When GaInTe2 in P63mc is calculated with r2SCAN+rVV10, the volume is 32.9 Å³/atom. When Ag3F6In in P42/mcm is calculated with a fit to the RPA's screening (on r2SCAN's bands), the inverse range of the screening is 1.42 Å⁻¹. When N_{O} in O3TiTl2 in Pnma is calculated with the study of a defect (r2SCAN, against HSE06's band edges, with one trapped carrier's self-interaction removed), the defect's formation energy in mid-gap, under the growth that favours it is 2.99 eV. When a (12-32)-oriented Ru6Ti7W surface in R-3 is calculated with r2SCAN meta-GGA, the surface energy is 3.07 J/m2.